Computed values

| Crystal | Case | Theory | Remark | Result |
|---|---|---|---|---|
| a-InGaZnO (In:Ga:Zn = 3:2:1) | Ga atom (neighbours O at 1.84, 1.85, 1.85 and 1.86 Å; nearest metal Ga at 2.98 Å), quenched sample no. 4, free of defects | LAK ΔSCF on r²SCAN geometries | not checked against measurements; a learned potential made the glass | core-level Ga 2p binding-energy shift (relative to its element's mean in the defect-free film) -0.21 eV |
| a-InGaZnO (In:Ga:Zn = 1:3:6) | O atom (bonded to 1 Ga and 2 Zn; 2.64 Å from the defect) at interstitial H (charge -1; as a hydroxyl; nearest metals Zn at 2.4 Å, Ga at 2.4 Å, Zn at 2.5 Å, Zn at 2.6 Å and Ga at 2.6 Å) | LAK on r²SCAN geometries | such values missed their lab check; a learned potential made the glass; metals trap two of the electrons, and in HSE06 such forms are almost never as stable as charge +1; includes a lasting rearrangement of the glass; the sign means little, as η is near 1 | quadrupole coupling C_Q of ¹⁷O -3.20 MHz |